Simulation summary

Q: What does LAK on r2SCAN geometries give for an O atom (bonded to 1 In and 2 Ga; 3.46 Å from the defect) at an O vacancy holding one H (charge -1; as H on metal; the missing O was bonded to 2 In and 1 Ga; nearest metals Ga at 1.7 Å, In at 2.6 Å, Ga at 3.2 Å, Zn at 3.3 Å and In at 3.5 Å) in low-density a-InGaZnO4 (ρ = 4.75 g/cm³) (remark: such values missed their lab check; a learned potential made the glass; it may ionize in a larger cell; metals trap two of the electrons, and in HSE06 such forms are almost never as stable as charge +1)?
A: The ¹⁷O NMR quadrupolar coupling parameter C_Q is 4.22 MHz.